Simulation summary

ZrNb3C2N2 [P3m1] | vdW-DF-cx (remark: doubtful: it includes the strain energy of another functional's geometry) | enthalpy of formation -0.94 eV per atom
Ta2Se [P4/nmm] | r²SCAN+D3(BJ) (remark: without LO-TO splitting) | highest Γ-point phonon frequency 220 cm^-1
LuZr2NbO8 [I-4] | HSE06 hybrid DFT | mass density 6.977 g/cm^3 | mean nearest-neighbour (NN) spacing 1.991 Å | lattice parameter a 5.125 Å | unit-cell parameter c 10.48 Å | avg. NN distance at the Lu site (8 neighbors) 2.306 Å
Cd2SrS3 [Immm] | PET-MAD-S 1.6 (machine-learned potential) | Hill-averaged shear modulus GH 29.74 GPa | Young's modulus (Voigt–Reuss–Hill average) 77.71 GPa | Poisson's ratio from the Hill-averaged bulk and shear moduli 0.306 | longitudinal sound velocity vl (polycrystalline) 4.617 km s⁻¹ | transverse acoustic velocity vT in polycrystalline form 2.439 km s⁻¹ | Debye temperature from elastic constants 287.0 K
CaLa2Cu [R-3m] | MS-PBEl | cell volume per atom 34.9 A^3/atom
NiAu3 [I4/mmm] | TM | cell volume per atom 15.5 A^3/atom
HgGaCl4 [P-1] | HSE06+D3(BJ) | lowest ω_opt(Γ) (< 0 if imaginary) 26.70 cm^-1
Al2Sn2Se3S [Fmm2], [010] axis strained uniaxially by -1.5% | HSE06 hybrid DFT | electronic DOS in a window of about ±0.2 eV centered on the Fermi energy 0.228 states/eV per atom | elastic strain energy 0.457 meV per atom | applied uniaxial stress (σ > 0 for tension) -0.351 GPa
In3P2Sb [Cm] | PET-MAD-S 1.6+D3(BJ) (machine-learned potential) | cell volume per atom 28.2 A^3/atom
Cu3Ga [Fm-3m] | DFT-LDA | lowest ω_opt(Γ) (< 0 if imaginary) 161.9 cm^-1
ZrTiSe4Br4 [C2], with the lattice vectors of ZrTiS4Br4 | r²SCAN+D3(BJ) | lowest ω_opt(Γ) (< 0 if imaginary) 60.86 cm^-1
AuAlSe2 [P42/m] | evGW@r²SCAN | calculated bandgap energy 4.53 eV
PdNi2Ga [P4/mmm], +0.8% equibiaxial strain in (110) | DFT (PBEsol) (remark: without LO-TO splitting) | highest Γ-point phonon frequency 260 cm^-1
Ba4Mg2Sb3As [Cm] | HSE06 hybrid DFT | calculated minimum direct energy gap 1.326 eV
TaW4 [I4/mmm] | EAM (force field) | bulk modulus 281 GPa
GeSe2 [P41212] | HSE06 hybrid DFT | calculated bandgap energy 2.02 eV; vs measured: GeSe2 (amorphous): optical gap = 2.18 eV (298 K, Tauc gap)